Simulation summary

Q: What does r2SCAN+rVV10 give for PtC10N2H10Cl4 (space group C2/m)?
A: The shortest N–H distance is 1.03 angstrom, the shortest H–C distance is 1.08 angstrom, the shortest C–C bond length is 1.38 angstrom and the shortest Pt–Cl distance is 2.31 angstrom.